Simulation summary

Task: estimate the rev-vdW-DF2//r²SCAN+rVV10 result for the etch step CH3F(g) → CH3 (on 1 O) + F (on 1 Hf), with the surface's O-Hf formed, and Hf-O parted (CH3F breaking its C-F bond) on bare amorphous HfO2 (1.19 nm² cell) (remark: not checked against measurements; one patch of a glass that a learned potential made).
Answer: E_ads before reaction (negative = bound) -0.89 eV and reaction energy referenced to the separated reactants -1.73 eV

Q: What does RPBE//rev-vdW-DF2 give for the cleavage of CH3CH2OH* into CH2CH2OH* and H* on the (0001) face of ruthenium predosed with 1.9 chd per square nanometre (1.59 nm² cell, chd: 1,3-cyclohexadiene) (remark: not checked against measurements)?
A: The reaction energy E_rxn, non-interacting separate adsorbates is 0.28 eV.

Q: What does r²SCAN on r²SCAN+rVV10 geometries give for a surface O atom (bonded to H and Si, and to Ga of the adsorbate; 0.1 Å above the adsorbate-free surface's top heavy atom) beside intact adsorbed GaMe2(OiPr) on α-cristobalite SiO2(101) surface with 4.9 single silanol groups per nm² (coverage 0.61 × 10¹⁴ cm⁻²)?
A: The Bader atomic charge q(O) in the electronic ground state is -1.55 e and the Bader charge of O with the core hole (hole charge included) is -1.02 e.

Task: estimate the r²SCAN+rVV10 result for the band of the skeletal bend at C bonded to three C and Hf (mixed with the skeletal bend at CH bonded to two C and Hf; the higher in wavenumber of 2 such; 2 modes per cell) at the reacting site after the step Si-H* + Hf(MeCp)2Me(OMe) → Si-Hf(MeCp)2(OMe)* + CH4 on Si(100)-(2×1):H with one H bonded to each Si of every dimer (lateral cell size 1.2 nm²) (remark: the product may have lower forms).
Answer: ω_harm (intensity-weighted mean) 633 cm⁻¹ and ν̃_harm with H replaced by ²H 555 cm⁻¹

Q: What does r2SCAN meta-GGA give for a C adatom sitting over a second-layer C, with a dangling bond and three Si back-bonds, near the SiO2 interface on polar 4H-SiC faces (0.5 Å into the amorphous SiO2 from interface 1, the Si face, (0001), of 4H-SiC against SiO2, total charge 0, reaction: C• + H2 → C-H + H) (remark: one path at one site in one model; the same calculation in HSE06 missed its lab check)?
A: The ΔE of reaction, isolated reactants to isolated products is 0.09 eV.

Q: What does PBEsol on HSE06 geometries give for zirconium on the magnesium site in periclase (magnesia) (charge 0, spin 1, about D4h symmetry, nucleus: Mg with 6 O at 2.10 to 2.13 Å, 3.0 Å from the atom with the most spin, mean of 8 alike) (remark: a mean over unlike nuclei or directions)?
A: The ²⁵Mg quadrupolar coupling constant CQ is 1.23 MHz and the integrated spin magnetization in the atom's Voronoi volume is 0.020 electrons.

Task: estimate the r²SCAN + Kubo-Greenwood on PBEsol geometries result for randomly placed Ar atoms on Rh sites in Rh (space group Fm-3m) (5.8 per 100 lattice sites, atoms at rest, averaged over directions).
Answer: ρ0 22.9 μΩ·cm and ratio of residual resistivity ρ0 to defect content 4.0 μΩ cm per % of sites

Task: estimate the r²SCAN+rVV10 on rescaled r²SCAN geometries result for F trapped at a vacancy of Al in Ti2AlC (space group P63/mmc) (remark: not checked against measurements).
Answer: common logarithm of the vacancy content per matrix atom that puts half of the F in F–vacancy complexes at 100 °C -24.6, common logarithm of the vacancy content per matrix atom that puts half of the F in F–vacancy complexes at 400 °C -13.8 and common logarithm of the vacancy content per matrix atom that puts half of the F in F–vacancy complexes at 800 °C -8.8

Task: estimate the r²SCAN on r²SCAN+rVV10 geometries result for a surface F atom (bonded to Al, and to Si of the adsorbate; level with the adsorbate-free surface's top heavy atom) beside reacted SiH2Cl2 (split into ClH2Si (on Al and F) and Cl (on Al)) on AlN(0001) with a 3:4 ratio of adsorbed F to top-layer Al (coverage 1.00 × 10¹⁴ cm⁻²) (remark: the slab has an unscreened polarization field; other products may be lower).
Answer: Bader atomic charge q(F) in the electronic ground state -0.89 e and Bader charge of F with the core hole (hole charge included) -0.09 e

Q: What does DD-r²SCAN + one-dimensional multiphonon theory with HSE06 coupling give for Sn on In's site next to a vacancy of In in bixbyite In2O3 (space group Ia-3) (on the In site with 6 O neighbours at a mean 2.18 Å and the In site with 6 O neighbours at a mean 2.19 Å, net spin 2 μB at charge +2 and 1 μB at charge +1) (remark: other routes probably dominate; depends on where the coupling is taken; such values missed their lab check badly, and real capture can be far faster)?
A: The σn (direct multiphonon, 300 K, q = +2) is 2.1e-17 cm².

Task: estimate the HSE06 (partly with r²SCAN force constants) + T-matrix result for beryllium on the gallium site in β-gallia (space group C2/m) (Ga tetrahedral site, q = +1) (remark: not checked against measurements; the defect's scattering is probably a little low; a charged defect's resonance can depend on the cell's size).
Answer: lowest-lying phonon scattering resonance frequency, phase-shift derived, sharp or broad 3.0 THz

Task: estimate the r2SCAN meta-GGA result for a Zn atom (bonded to 4 O at 1.90 to 2.05 Å) in amorphous In-Ga-Zn oxide (In:Ga:Zn = 1:3:6) (defect-free, quenched sample 5) (remark: such values missed their lab check; a learned potential made the glass; the sign means little, as η is near 1).
Answer: electric quadrupole interaction constant C_Q(⁶⁷Zn) 17.8 MHz and quadrupolar asymmetry parameter ηQ 0.95